ordered Cd0.4Zn0.6S0.8Se0.2 (Imm2) was studied in r2SCAN+rVV10, where its harmonic mean of the directional hole effective masses equals 0.407 m_0. ordered Mg0.75Cd0.25O (R-3m) was studied in r2SCAN (remark: doubtful), where its harmonic mean of the directional hole effective masses equals 0.996 m_0. Within GAM, ordered Mg0.2Zn0.8S0.2Se0.8 (R3m) is found to have a harmonic mean of the directional hole effective masses of 0.349 m_0. Within r2SCAN, Cs2K2OBr2 (I4/mmm) (remark: doubtful) is found to have a harmonic mean of the directional hole effective masses of 1.865 m_0. ordered Hf0.25Zr0.75S0.25Se1.75 (P3m1) was studied in rVV10 (remark: doubtful: two programs disagree under rVV10), where its harmonic mean of the directional hole effective masses equals 0.313 m_0. BeBiO3 (R3) was studied in LDA, where its harmonic mean of the directional hole effective masses equals 2.321 m_0. Na2PbHgCl6 (R3) was studied in r2SCAN, where its harmonic mean of the directional hole effective masses equals 1.431 m_0 and its maximum zone-centre vibrational frequency of the computational cell equals 239.7 cm⁻¹. AgBa2ReO6 (Fm-3m) was studied in SCAN (remark: doubtful), where its harmonic mean of the directional hole effective masses equals 0.638 m_0. Ca3In3S3I2Cl (Cm) was studied in r2SCAN+rVV10, where its harmonic mean of the directional hole effective masses equals 0.575 m_0, its maximum zone-centre vibrational frequency of the computational cell equals 260.1 cm⁻¹ and its mixing enthalpy with respect to R3m CaInSCl and R3m CaInSI equals 1.263 meV atom⁻¹. Within HSE06+D3(BJ), ordered ZnBr0.5Cl1.5 (Fmm2) (remark: doubtful) is found to have a harmonic mean of the directional hole effective masses of 2.241 m_0. ordered Ga0.75Al0.25Sb0.25As0.75 (P3m1) was studied in HSE06 (remark: doubtful: the gap is so narrow that the bands may be inverted), where its harmonic mean of the directional hole effective masses equals 0.148 m_0. Within r2SCAN, ordered Cs1.5Rb1.5Au2I (C2/m) (remark: doubtful) is found to have a harmonic mean of the directional hole effective masses of 1.728 m_0. ordered MgGe0.5Si0.5As2 (I-4) was studied in LAK, where its harmonic mean of the directional hole effective masses equals 0.275 m_0. Within PBEsol+D3(BJ), AlAsO4 (P21) (remark: doubtful) is found to have a harmonic mean of the directional hole effective masses of 3.149 m_0. Within rVV10, Be2Br3I (Cm) is found to have a harmonic mean of the directional hole effective masses of 2.069 m_0, a Voigt–Reuss–Hill shear modulus of 6.63 GPa, a Hill-averaged Young's modulus of 16.93 GPa and a VRH Poisson's ratio of 0.277. MgAgGaTe3 (Cm) was studied in HLE16 (remark: doubtful), where its harmonic mean of the directional hole effective masses equals 0.856 m_0. K2NaInI4 (P2/m) was studied in LDA, where its harmonic mean of the directional hole effective masses equals 0.992 m_0. HgAs2 (Pna21) was studied in HISS, where its harmonic mean of the directional hole effective masses equals 0.301 m_0. Within r2SCAN+D3(BJ)-ATM, Mg4CdZnO6 (C2/m) is found to have a harmonic mean of the directional hole effective masses of 1.068 m_0. Ga3B2P5 (Imm2) was studied in PBEsol, where its harmonic mean of the directional hole effective masses equals 0.244 m_0, its Voigt–Reuss–Hill shear modulus equals 76.83 GPa, its Hill-averaged Young's modulus equals 186.8 GPa, its VRH Poisson's ratio equals 0.216 and its empirical-model Hv equals 11.60 GPa. half-Heusler TiNiSi was studied in LDA, where its harmonic mean of the directional hole effective masses equals 1.175 m_0, its Voigt–Reuss–Hill shear modulus equals 105.8 GPa, its Hill-averaged Young's modulus equals 266.3 GPa, its elastic stiffness coefficient c11 equals 309.9 GPa and its elastic stiffness coefficient c12 equals 120.5 GPa. Within r2SCAN, BeHgCdSe3 (Imm2) is found to have a harmonic mean of the directional hole effective masses of 0.220 m_0. Mg3PI3 (Pm) was studied in SCAN (remark: doubtful), where its harmonic mean of the directional hole effective masses equals 0.693 m_0. Within r2SCAN, ordered Cs0.5Rb0.5CaAs (P4mm) is found to have a harmonic mean of the directional hole effective masses of 0.985 m_0. Within r2SCAN, YGe2NbO8 (I-4m2) is found to have a harmonic mean of the directional hole effective masses of 2.672 m_0. Within PBEsol, Al7N2P5 (R3m) (remark: doubtful: the gap is so narrow that the bands may be inverted) is found to have a harmonic mean of the directional hole effective masses of 0.384 m_0. Na4CdN2 (R-3m) was studied in r2SCAN (remark: doubtful), where its harmonic mean of the directional hole effective masses equals 2.477 m_0. LiYNiSi (F-43m) was studied in rSCAN, where its harmonic mean of the directional hole effective masses equals 0.319 m_0. Mg2BiSbO6 (R-3) was studied in r2SCAN+rVV10, where its harmonic mean of the directional hole effective masses equals 2.204 m_0. Within PBEsol, Na2Be2PAs (P-6m2) is found to have a harmonic mean of the directional hole effective masses of 0.350 m_0, a Voigt–Reuss–Hill shear modulus of 37.52 GPa, a Hill-averaged Young's modulus of 89.94 GPa, an elastic stiffness coefficient c11 of 167.4 GPa and an elastic stiffness coefficient c12 of 38.16 GPa. Within LDA, ordered AgBr0.25Cl0.75 (Amm2) is found to have a harmonic mean of the directional hole effective masses of 0.497 m_0. CsRb5OTe2 (Cm) was studied in PBEsol (remark: doubtful), where its harmonic mean of the directional hole effective masses equals 4.415 m_0.